[r²SCAN+rVV10] Ba1 Li2 S4 Si1 (space group I-42m, no. 121): energy of formation = -1.60 eV per atom
[r2SCAN meta-GGA] Ag1 Cu1 Hg1 Sn1 Te4 (space group I-4, no. 82): energy of formation = -0.19 eV per atom
[r2SCAN meta-GGA] Ni1 O10 Te2 V2 (space group P-1, no. 2): energy of formation = -1.77 eV per atom
[r2SCAN meta-GGA] Rh1 Y2 (space group Pnma, no. 62), spin polarisation off: energy of formation = -0.63 eV per atom
[r2SCAN meta-GGA] Hf1 Pd5 (space group Cmmm, no. 65): energy of formation = -0.64 eV per atom
[r2SCAN meta-GGA] B2 Hf1 Ta1 (space group Amm2, no. 38): energy of formation = -0.83 eV per atom
[r2SCAN meta-GGA] CuScSe2 (space group C2/m): energy of formation = -1.29 eV per atom
[r²SCAN+rVV10] Ag1 K1 Pt1 (space group Imma, no. 74): energy of formation = -0.13 eV per atom
[r²SCAN+rVV10] As1 La3 S6 (space group Cmc21, no. 36): energy of formation = -1.90 eV per atom
[r2SCAN meta-GGA] Cu2 Ge1 Hg1 Te4 (space group I-4, no. 82): energy of formation = -0.13 eV per atom
[HSE06 hybrid DFT] Cu2 Hg1 Se2 Si1 Te2 (space group C2, no. 5): energy of formation = -0.32 eV per atom
[r2SCAN meta-GGA] Ti3C2As (space group P63/mmc): energy of formation = -1.01 eV per atom
[HSE06 hybrid DFT] Sr3Fe2O5 (space group Immm): energy of formation = -2.34 eV per atom
[r2SCAN meta-GGA] Bi1 Cu1 Sr1 (space group P63/mmc, no. 194): energy of formation = -0.65 eV per atom
[r2SCAN meta-GGA] Hg2 La1 (space group P6/mmm, no. 191): energy of formation = -0.58 eV per atom
[r2SCAN meta-GGA] In7 Mg2 (space group C2/m, no. 12): energy of formation = -0.06 eV per atom